Simulation summary

| Formula | Space group | Method | Remark | Excess enthalpy over a mechanical mixture of C2/m PbCdBr2I2 and C2/m SnCdBr2I2 [meV per atom] |
|---|---|---|---|---|
| SnPbCd2Br4I4 | P-1 | hybrid DFT (HSE06) | doubtful: it includes the strain energy of another functional's geometry | 0.078 |